First-principles data

[an optimally tuned hybrid (PBE-based, with a spin-orbit correction)] NaAgCl2 [R-3m, rhombohedral]: computed Eg,dir − Eg,fund (OT hybrid functional) = 0.13 eV
[an optimally tuned hybrid (PBE-based, with a spin-orbit correction)] MgBe3Po2Te2 [P-4m2, tetragonal]: computed Eg,dir − Eg,fund (OT hybrid functional) = 0.02 eV
[an optimally tuned hybrid (PBE-based)] Cr2TiO8 [C2/m, monoclinic]: computed Eg,dir − Eg,fund (OT hybrid functional) = 0.02 eV, optimally tuned short-range exact-exchange fraction = 15.3 %, ⟨r²⟩ − ⟨r⟩² of the Wannier function used for tuning = 1.08 Å²
[an optimally tuned hybrid (PBE-based)] rhombohedral AlF3: computed Eg,dir − Eg,fund (OT hybrid functional) = 0.00 eV, optimally tuned short-range exact-exchange fraction = 48.6 %, ⟨r²⟩ − ⟨r⟩² of the Wannier function used for tuning = 0.52 Å²
[an optimally tuned hybrid (PBE-based, with a spin-orbit correction)] anduoite (RuAs2): computed Eg,dir − Eg,fund (OT hybrid functional) = 0.43 eV
[an optimally tuned hybrid (PBE-based, with a spin-orbit correction)] Hg3BeS4 [I-42m, tetragonal]: computed Eg,dir − Eg,fund (OT hybrid functional) = 0.00 eV
[an optimally tuned hybrid (PBE-based, with a spin-orbit correction)] Sr2PdO3 [Immm, orthorhombic]: computed Eg,dir − Eg,fund (OT hybrid functional) = 0.28 eV
[an optimally tuned hybrid (PBE-based, with a spin-orbit correction)] ordered BeGa0.5Al1.5O4 [P2_1/c, monoclinic]: computed Eg,dir − Eg,fund (OT hybrid functional) = 0.00 eV
[an optimally tuned hybrid (PBE-based, with a spin-orbit correction)] Li3InO3 [R-3, rhombohedral]: computed Eg,dir − Eg,fund (OT hybrid functional) = 0.18 eV
[an optimally tuned hybrid (PBE-based, with a spin-orbit correction)] ordered In0.5Al0.5Sb [P-4m2, tetragonal]: computed Eg,dir − Eg,fund (OT hybrid functional) = 0.00 eV
[an optimally tuned hybrid (PBE-based, with a spin-orbit correction)] RbCuHfS3 [Cmcm, orthorhombic]: computed Eg,dir − Eg,fund (OT hybrid functional) = 0.01 eV
[an optimally tuned hybrid (PBE-based, with a spin-orbit correction)] CdBe3Te4 [I-42m]: computed Eg,dir − Eg,fund (OT hybrid functional) = 0.02 eV